DFT results

Crystal; Space group; Method; Result
Rb2AuNbS4; Fddd; r²SCAN+rVV10; volume per atom 28.4 Å3/atom
SrCaNF; R3m; r2SCAN meta-GGA; ΔE_f -2.10 eV atom⁻¹
CH7CuN9; C2/c; r²SCAN+rVV10; "mean atoms-in-molecules (AIM) charge on Cu 1.16 e; mean atoms-in-molecules (AIM) charge on C 1.08 e; mean atoms-in-molecules (AIM) charge on N -0.56 e; mean atoms-in-molecules (AIM) charge on H 0.40 e"
Mn5Pd15B; P4/mmm; r2SCAN meta-GGA; "nearest-neighbour Pd–B distance 2.02 Å; nearest-neighbour Mn–Pd distance 2.72 Å; d_NN(Pd–Pd) 2.74 Å"